crystal; system; theory; remark; ²⁷Al isotropic hyperfine coupling constant [MHz]; ²⁷Al anisotropic hyperfine constant b (A∥ = a + 2b) [MHz]
2H-aluminum nitride; complex formed by O at the N position and Zr at the Al position, charge -1, spin 1/2, about Cs symmetry, nucleus: Al with 4 N at 1.87 to 1.89 Å, 2.95 Å from the atom with the most spin, mean of 2 alike; PBEsol on HSE06 geometries; the isotropic part lacks core polarization; 11.1; 1.21